Calculated properties

Crystal, Space group, System, Functional, Remark, Result
CoNb2Pt, P4/mmm, "neutral antisite cobalt on the platinum sublattice, 32-atom simulation cell", DFT (PBEsol), -, average DOS within approximately ±0.4 eV of the Fermi level 0.890 states/eV per atom
Pt4S2Se3Te3, Pm, "neutral missing selenium atom (site 1 of 3), 24-atom simulation cell", DFT-LDA, -, average DOS within approximately ±0.4 eV of the Fermi level 0.332 states/eV per atom
B2Co9Si4, I-42m, "neutral missing cobalt atom (12-fold site), 30-atom simulation cell", HSE03, -, average DOS within approximately ±0.4 eV of the Fermi level 0.202 states/eV per atom; spin polarization near EF 27.16 %; total magnetic moment per cell 15 μB; maximum site-projected spin moment 1.418 μB
CaIrO4, P21/c, -, r2SCAN meta-GGA, -, average DOS within approximately ±0.4 eV of the Fermi level 0.443 states/eV per atom; spin polarization near EF 46.20 %; maximum site-projected spin moment 0.416 μB
As2SbSn, R3m, "cadmium incorporated on the antimony sublattice, 1 out of 7", rVV10, "doubtful: the average over energy may be far from the value at the Fermi level itself, and can even change the other way", average DOS within approximately ±0.4 eV of the Fermi level 0.460 states/eV per atom
CuRh9Ti2, P4/mmm, "neutral missing rhodium atom (site 4 of 4), 48-atom simulation cell", r2SCAN meta-GGA, -, average DOS within approximately ±0.4 eV of the Fermi level 0.881 states/eV per atom
Au4In5Sn3, R3m, -, TASK, -, average DOS within approximately ±0.4 eV of the Fermi level 0.303 states/eV per atom
Hf2N7TiZr4, Cm, "neutral missing nitrogen atom (site 6 of 7), 42-atom simulation cell", BEEF-vdW, -, average DOS within approximately ±0.4 eV of the Fermi level 0.364 states/eV per atom
HfInPd2, P4/mmm, "lead incorporated on the indium sublattice, biaxially strained by +1.6% in the ordered crystal's own (001) plane, 1 out of 8", HSE12s, -, average DOS within approximately ±0.4 eV of the Fermi level 0.366 states/eV per atom
CrN7Ti4Zr2, I4/mmm, -, DFT (PBEsol), not the ground state, average DOS within approximately ±0.4 eV of the Fermi level 0.408 states/eV per atom; spin polarization near EF -0.68 %; maximum site-projected spin moment 2.070 μB
AlMoW2, P42/mmc, "cadmium incorporated on the aluminum sublattice, 1 out of 8", HISS, -, average DOS within approximately ±0.4 eV of the Fermi level 0.295 states/eV per atom
NiRh3Zn4, P4/mmm, "iridium incorporated on the rhodium sublattice (8-fold site), 1 out of 12", HSE06 hybrid DFT, doubtful, average DOS within approximately ±0.4 eV of the Fermi level 0.318 states/eV per atom
InNbTi2, Fm-3m, "zinc incorporated on the indium sublattice, 1 out of 8", DFT (PBEsol), -, average DOS within approximately ±0.4 eV of the Fermi level 0.999 states/eV per atom
Ca5F2N4Ta, Amm2, "neutral missing nitrogen atom (5-fold site), 36-atom simulation cell", r2SCAN+SOC, "doubtful: a missing or small moment may come from starting with too little spin, or none", average DOS within approximately ±0.4 eV of the Fermi level 0.192 states/eV per atom
S3Sc4, Cmmm, -, r2SCAN+D3(BJ), -, average DOS within approximately ±0.4 eV of the Fermi level 0.518 states/eV per atom
Hf2N3Zr2, P-1, "carbon incorporated on the nitrogen sublattice (next to 2 Hf and 4 Zr), 1 out of 12", DFT (PBEsol), -, average DOS within approximately ±0.4 eV of the Fermi level 0.352 states/eV per atom
Co4Fe3Pt, I4/mmm, -, r2SCAN meta-GGA, -, average DOS within approximately ±0.4 eV of the Fermi level 0.562 states/eV per atom; spin polarization near EF -56.86 %; maximum site-projected spin moment 3.171 μB
iron(II) molybdate, F-43m, -, mBEEF, -, average DOS within approximately ±0.4 eV of the Fermi level 0.356 states/eV per atom; spin polarization near EF -100 %; maximum site-projected spin moment 3.680 μB
NbRh, P4/mmm, "indium incorporated on the niobium sublattice, doped with 12.5% indium", DFT (PBEsol), -, average DOS within approximately ±0.4 eV of the Fermi level 0.773 states/eV per atom
Al7Co5Cu2, P4/mmm, "zinc incorporated on the aluminum sublattice (site 1 of 4), doped with 7.14% zinc", r2SCAN meta-GGA, -, average DOS within approximately ±0.4 eV of the Fermi level 0.363 states/eV per atom
Mg3Pt3Al2, P63/mcm, "In substituting for Al, 1 in 8", optPBE-vdW, -, average DOS within approximately ±0.4 eV of the Fermi level 0.366 states/eV per atom
Ge2Mn, I4/mcm, "bismuth incorporated on the germanium sublattice, 1 out of 16", DFT-LDA, -, average DOS within approximately ±0.4 eV of the Fermi level 0.729 states/eV per atom; spin polarization near EF 11.16 %; total magnetic moment per cell 10.07 μB; maximum site-projected spin moment 1.376 μB
CV2, P-3m1, "indium incorporated on the vanadium sublattice, 1 out of 18", HSE06 hybrid DFT, -, average DOS within approximately ±0.4 eV of the Fermi level 0.347 states/eV per atom
NiRu3Sc2, R-3m, "neutral oxygen in an interstitial position, 24-atom simulation cell", OFR2, -, average DOS within approximately ±0.4 eV of the Fermi level 0.853 states/eV per atom